In$_2$TeO$_6$ [P4$_2$/mnm, no. 136], temperature: 300 | Boltzmann equation in PET-MAD, on a structure that the potential relaxed and DFT didn't | MLIP-BTE ⟨κ$_{lat}$⟩ at room temperature 16.65 W/(m·K) | κ$_{ph}$ at room temperature along the most thermally conductive direction, from the BTE using a machine learning potential (MLP) 18.09 W/(m·K) | lowest directional lattice thermal conductivity at room temperature from the Boltzmann transport equation with a machine-learning interatomic potential 13.78 W/(m·K) | max/min LTC anisotropy at room temperature (MLIP-BTE) 1.31 | directionally averaged lattice thermal conductivity κ$_L$ of the isotopically pure crystal at room temperature from the phonon BTE with an ML potential 16.76 W/(m·K) | mode-averaged relative phonon linewidth ⟨Γ/ω⟩ (MLFF + BTE, 300 K) 1.10 %